Crystal & Symmetry & System & Functional & Remark & net spin moment [μB per atom] \\
\hline
tetragonal TiPrGe & P4/nmm, no. 129 & biaxial ε∥ = +0.8%, (100) plane & GGA-PBEsol & doubtful & 0.8 \\
MoFe2Pt3 & P4/mmm & - & PBEsol+SOC & - & 1.1 \\
Mn2IrRh2PtAl2 & P-4m2 & - & r²SCAN & - & 1.1 \\
tetragonal GaFeO₄ & I4₁md, no. 109 & - & r²SCAN & - & 0.0 \\